First-principles data

| Crystal | Space group | System | Functional | r_min(Ga–Se), charge state q = +1 [Å] | Ga off-site displacement, q = +1 [Å] |
|---|---|---|---|---|---|
| rocksalt lead selenide | Fm-3m | Ga incorporated on the Pb sublattice | DD-RSH-CAM | 2.45 | 0.69 |